Simulation summary

reduced-density amorphous InGaZnO4 (ρ = 5.24 g cm⁻³), O atom (neighbours Zn at 1.99 Å (which has 4 O), Zn at 2.08 Å (4 O), In at 2.10 Å (5 O), In at 2.19 Å (6 O)), non-defective cell, melt-quench realization 6 by r2SCAN ΔSCF (remark: not checked against measurements; a learned potential made the glass) → oxygen 1s core-level binding energy minus its mean value in the film without defects -0.10 eV